First-principles data

| Crystal | System | Functional | Remark | Stable charge state in the p-type limit (EF at the top of the 4H-SiC valence band) [e] | Equilibrium defect charge with EF aligned to the bottom of the conduction band of 4H-SiC [e] |
|---|---|---|---|---|---|
| near-interface C dangling-bond defect (three Si neighbors) in the polar-face SiO2/4H-SiC stack after substitution of As for the undercoordinated atom | 0.9 Å from the SiO2/4H-SiC(000-1) C-face interface (interface 2), on the 4H-SiC side | HISS | one site in one model; shallow levels aren't counted | 1 | 0.00 |